Simulation summary

| Formula | Symmetry | Method | Remark | Mixing energy relative to CeCuOTe and CeCuOS in the P4/nmm structure [meV atom⁻¹] |
|---|---|---|---|---|
| Ce4Cu4O4TeS3 | I4mm | SOGGA | doubtful: it includes the strain energy of another functional's geometry | 16.34 |